DFT results

Task: estimate the r2SCAN with half a core hole result for an O atom (neighbours Ga at 1.83 Å (which has 5 O), Zn at 1.92 Å (4 O), Zn at 1.93 Å (3 O); 2.93 Å from the defect) at an O vacancy (charge 0; the missing O was bonded to 1 Ga and 3 Zn; nearest metals Zn at 1.4 Å, Zn at 1.8 Å, Zn at 1.8 Å, Ga at 3.2 Å and Zn at 3.2 Å) in amorphous GaZnO_x (Ga/Zn = 1/2) (1 eV smearing, energy calibration from the experimental ZnO peak position) (remark: such values missed their lab check; a learned potential made the glass; includes a lasting rearrangement of the glass).
Answer: O K-edge absorption onset at a cross section of 0.25 Mb 532.46 eV, O K-edge XAS centroid (528–548 eV) 538.71 eV, oxygen K-edge absorption peak energy (1st of 2 peaks) 536.4 eV and O K-edge XAS peak position (peak 2 of 2) 544.1 eV

Task: estimate the DD-PBE0 on HSE06 geometries result for C on N's site next to C on N's site in wurtzite AlN (space group P63mc) (charge -1, spin 1/2, about Cs symmetry, nucleus: N with 4 Al at 1.88 to 1.92 Å, 3.08 Å from the atom with the most spin, mean of 2 alike).
Answer: isotropic hyperfine parameter A<sub>iso</sub> of ¹⁴N 3.70 MHz, axial part b of the ¹⁴N hyperfine interaction (A∥ = a<sub>iso</sub> + 2b) 1.27 MHz, ¹⁴N quadrupole coupling constant e²qQ/h -0.05 MHz and local spin population from Voronoi analysis 0.023 electrons

Q: What does RPBE give for in-plane Ge diffusion in the Σ5 (310)/[001] symmetric tilt GB of BCC Mo (remark: the same calculation in r2SCAN missed its lab check)?
A: The energy of Ge in the substitutional position above its ground-state configuration there is 0.00 eV and the energy of interstitial or interstitialcy Ge above the most favourable Ge configuration there is 1.01 eV.

Q: What does optB88-vdW//rev-vdW-DF2 give for the reaction Rh(MeCp)(chd)* + O* → Rh(MeCp)* + cyclo[CH(O)CHCH2CH2CHCH]* on Rh(100) (chd: 1,3-cyclohexadiene) (remark: this method puts whole depositions too far uphill; an adsorbed state has a lower form, perhaps behind a barrier; a ligand is bound by another atom than usual; an adsorbate's ring lies on the surface, and has nearly left its metal)?
A: The ΔE<sub>rxn</sub> (species adsorbed separately) is -2.21 eV.

Task: estimate the rev-vdW-DF2//r2SCAN+rVV10 result for the ligand transfer F* + B(CH3)3 → CH3* + BF(CH3)2, which hands CH3 to a top Mg atom (originally bonded to 5 F) on MgF<sub>2</sub> surface with (110) orientation (1.58 nm² supercell) (remark: r2SCAN+rVV10 missed its lab check on barriers; a lower path may exist).
Answer: E(TS) − E(adsorbed state) 2.11 eV, relative energy of the transition state, with the separated reactants as zero 1.49 eV and barrier for the reverse step, starting from the adsorbed products 0.17 eV

Task: estimate the r2SCAN molecular dynamics result for the recoil ejection of H from the surface of hydroxylated monoclinic HfO2(-111), with 2.3 terminal OH, 2.3 bridging OH and 2.3 H2O per nm² (T = 0 K, cell area A = 1.31 nm², E<sub>recoil</sub> = 5.961 eV, outward and ⊥ surface, outermost H bound to 1 surface O, single trajectory).
Answer: maximum restoring force F<sub>max</sub> on H 5.40 eV/Å, upward displacement of the H atom at maximum force 0.62 Å, emission angle with respect to the normal at the moment the hydrogen escapes the surface 51 °, in-plane E<sub>k</sub> of the H recoil as it escapes the surface 0.38 eV, slab kinetic energy at the moment of H escape 0.11 eV and maximum slab-atom displacement d<sub>max</sub> as the H clears the surface 0.15 Å

Q: What does PBEsol on HSE06 geometries give for the sulfur-zinc pair (S<sub>O</sub>–Zn<sub>Ga</sub>) in β-Ga<sub>2</sub>O<sub>3</sub> (space group C2/m) (charge 0, spin 1/2, on the Ga site with 4 O at a mean 1.84 Å and the O site with 3 Ga at a mean 1.91 Å, about Cs symmetry, nucleus: Zn with 3 O at 1.87 to 1.89 Å and 1 S at 2.31 Å, part of the defect, 2.31 Å from the atom with the most spin) (remark: this charge is never the stable one; the isotropic part lacks core polarization)?
A: The ⁶⁷Zn Fermi contact parameter a is -11.5 MHz and the axial component (A∥ − A<sub>iso</sub>)/2 of the ⁶⁷Zn hyperfine tensor is 3.62 MHz.

Q: What does DD-RSH-CAM give for silver replacing aluminum (Ag<sub>Al</sub>) in rhombohedral perovskite LaAlO<sub>3</sub>?
A: The most positive stable charge state is 2 e and the lowest stable defect charge state is -2 e.